DFT results

At the DFT-r2SCAN level, Y2MgNi2 (space group P4/mbm) shows an average atomic basin volume of yttrium from Bader analysis of 17.0 Å^3, an average atomic basin volume of magnesium from Bader analysis of 12.7 Å^3 and an average atomic basin volume of nickel from Bader analysis of 27.1 Å^3.
At the DFT-r2SCAN level, TiNiRuIr (space group Pmmm) shows an average volume per atom of 13.2 Å3/atom.